First-principles data

Mg2CuO2Cl2 [#139] by DFT-r2SCAN → density 3.296 g/cm³, mean distance to the nearest neighbour 2.212 Å, lattice constant a 3.692 Å, lattice constant c 15.90 Å, mean distance from the Mg site to its 4 nearest neighbours 2.295 Å